Simulation summary

Q: What does r²SCAN give for tetragonal MgIn<sub>9</sub>Ga<sub>2</sub> [No. 123]?
A: The L* value is 96, the a* is 0.00, the CIELAB yellow-blue coordinate b* is 0.00 and the C*<sub>ab</sub> is 0.00.

Q: What does r2SCAN+rVV10 give for C5H8N2O3 [P21]?
A: The average volume of carbon atoms by Bader partitioning is 6.3 Å^3, the average volume of hydrogen atoms by Bader partitioning is 4.6 Å^3, the average volume of oxygen atoms by Bader partitioning is 17.2 Å^3 and the average volume of nitrogen atoms by Bader partitioning is 13.1 Å^3.

Q: What does r²SCAN give for orthorhombic Pd<sub>2</sub>PtTe<sub>2</sub> [No. 72]?
A: The ΔH<sub>f</sub> is -0.3 eV per atom.

Q: What does r²SCAN give for Zr4Zn2N [Fd-3m]?
A: The magnitude of e²qQ/h at the N site is 0.093 MHz and the highest-frequency N NQR line is 0.070 MHz.

Task: estimate the r2SCAN+rVV10 result for monoclinic LiBH<sub>4</sub>·H<sub>2</sub>O [No. 14].
Answer: band gap pressure coefficient 148 meV/GPa, calculated volumetric deformation potential of the energy gap -1.91 eV, calculated direct-gap volume deformation potential a<sub>V</sub> -2.56 eV and bulk modulus 12.9 GPa

Q: What does r²SCAN give for orthorhombic SrCaCuGe<sub>2</sub>Si [No. 69]?
A: The V<sub>zz</sub> at the Ge nucleus is 4.74 ×10²¹ V/m², the asymmetry parameter of the electric field gradient at Ge is 0.69, the magnitude of e²qQ/h at the Ge site is 22.5 MHz, the highest-frequency Ge NQR line is 3.60 MHz, the V<sub>zz</sub> at the Si nucleus is 2.62 ×10²¹ V/m² and the asymmetry parameter of the electric field gradient at Si is 0.21.

Q: What does r2SCAN+rVV10 give for orthorhombic Ca<sub>3</sub>Sb<sub>4</sub> [No. 63]?
A: The 5s-projected electron count per Sb site in the occupied bands is 1.8, the antimony 5s band centre (filled states only, Fermi level at zero) is -9.26 eV, the 5p-projected electron count per Sb site in the occupied bands is 4.1 and the antimony 5p band centre (filled states only, Fermi level at zero) is -2.58 eV.

Task: estimate the r²SCAN result for orthorhombic Zr<sub>3</sub>Rh<sub>5</sub> [No. 63].
Answer: elastic tensor component C<sub>44</sub> 61.3 GPa, elastic tensor component C<sub>55</sub> 19.8 GPa and elastic tensor component C<sub>66</sub> 71.4 GPa

Task: estimate the r²SCAN result for orthorhombic TiPtSi [No. 62].
Answer: bulk modulus B 204 GPa

Task: estimate the r2SCAN+rVV10 result for monoclinic K<sub>2</sub>LaBiTe<sub>4</sub> [No. 10].
Answer: calculated direct gap E<sub>g</sub>^dir 1.90 eV and calculated band gap including spin-orbit coupling 1.16 eV

Q: What does r2SCAN+rVV10 give for monoclinic TlZnInSe<sub>3</sub> [No. 11]?
A: The V<sub>zz</sub> at the Tl nucleus is 4.48 ×10²¹ V/m², the asymmetry parameter of the electric field gradient at Tl is 0.53, the V<sub>zz</sub> at the Zn nucleus is 0.96 ×10²¹ V/m², the asymmetry parameter of the electric field gradient at Zn is 0.95, the magnitude of e²qQ/h at the Zn site is 2.84 MHz and the highest-frequency Zn NQR line is 0.756 MHz.

Q: What does r²SCAN give for Ti3Co20B6 [Fm-3m]?
A: The ⟨q<sub>Bader</sub>⟩(Ti) is 1.48 e, the ⟨q<sub>Bader</sub>⟩(Co) is -0.06 e and the ⟨q<sub>Bader</sub>⟩(B) is -0.54 e.

Q: What does r²SCAN give for La2Rh3AgSb4 [P-4m2]?
A: The ΔH<sub>f</sub> is -0.9 eV per atom.

Q: What does r²SCAN give for Y2Au4Ga5 [Fmmm]?
A: The ⟨q<sub>Bader</sub>⟩(Y) is 1.72 e, the ⟨q<sub>Bader</sub>⟩(Au) is -0.96 e and the ⟨q<sub>Bader</sub>⟩(Ga) is 0.08 e.

Q: What does r²SCAN give for tetragonal Ti<sub>2</sub>MnB<sub>2</sub> [No. 127]?
A: The volume is 10 Å³/atom.

Task: estimate the r²SCAN result for tetragonal Sr<sub>2</sub>MgIn<sub>8</sub> [No. 123].
Answer: unscreened free-carrier plasma energy ħω_p 5.50 eV, smallest principal value of unscreened ħω_p 5.40 eV, lowest volume plasmon energy E<sub>p</sub> 11.07 eV, plasmonic quality factor −ε<sub>1</sub>/ε<sub>2</sub> at 633 nm 1.5, solar absorptance of an opaque sample 19 % and luminous transmittance T<sub>lum</sub> for a 10 nm thin film 24 %